Simulation summary

LAK ΔSCF on r2SCAN geometries gives the nearest metal to an H on metal at an O vacancy holding one H (charge +1) in InGaZnO$_{4}$ in a low-density amorphous state at 4.75 g/cm³ (remark: not checked against measurements; a learned potential made the glass; some sites include a lasting rearrangement of the glass) a Ga 2p binding energy shift scatter (1σ, 12 sites where the selected atom is Ga) of 0.29 eV and an In 3d binding energy shift scatter (1σ, 7 sites where the selected atom is In) of 0.22 eV.